Computed values

PbFCl-type PrOCl in P4/nmm / r²SCAN / ion-clamped dielectric constant 4.06 / ionic contribution to the dielectric constant 9.33 / refractive index 2.01 / birefringence 0.062 / below-gap reflectance 0.113 / optical polarizability 6.91 Å³ per formula unit
Zn4MnS5 in P3m1 / r²SCAN / theoretical band gap Eg 2.21 eV